First-principles data

r2SCAN gives MgTi2VN4 in P2/c a net magnetic moment μ of 0.00 μ_B/atom. r2SCAN predicts that tantalum heminitride in P-3m1 has an E_form of -0.91 eV atom⁻¹. When Ta2N (phase not stated) is measured, the formation enthalpy is -270.9 kJ/mol (298 K). r2SCAN gives NaMgSb in F-43m an E_form of -0.59 eV atom⁻¹. r2SCAN+rVV10 gives zinc-blende cobalt monoselenide an E_form of -0.27 eV atom⁻¹. Experiment gives CoSe (P63/mmc) a formation enthalpy of -14.6 kcal/mol (298 K). r2SCAN gives InAlN2 in Pca21 an E_form of -0.84 eV atom⁻¹. r2SCAN gives ScHfTi2CoPd11 in Amm2 a density ρ of 10.66 g/cm3, an energy relative to competing phases of 42 meV per atom, an E_coh per atom of 5.05 eV atom⁻¹ and a density of states at the Fermi level of 0.29 per eV per atom. r2SCAN gives YMn3Au2 in P6/mmm (remark: the magnetic order is undecided) a largest site-resolved magnetic moment of 4.00 Bohr magnetons, a spontaneous magnetization of 0.42 T, an absolute value of the spin polarization at EF of 8 % and an energy of the lowest non-ferromagnetic order relative to the ferromagnetic state of -135 meV per magnetic atom. r2SCAN predicts that Zr6Nb3C2N7 in R-3m has a density ρ of 7.46 g/cm3, an energy relative to competing phases of 22 meV per atom, an E_coh per atom of 7.25 eV atom⁻¹ and a density of states at the Fermi level of 0.24 per eV per atom.